Computed values

formula, theory, remark, n-SBH [eV], p-SBH [eV]
Fm-3m Al(111) on I4/mcm Ba3SiO5(112), r²SCAN+rVV10 with HSE06 band edges, this method failed a lab check: a barrier's change between two metals on one substrate, 3.74, 1.20